CuInTe2 [I-42d] was studied in r²SCAN, where its r2SCAN electronic dielectric constant equals 11.76. Measurements on it find an electronic permittivity of 9.3.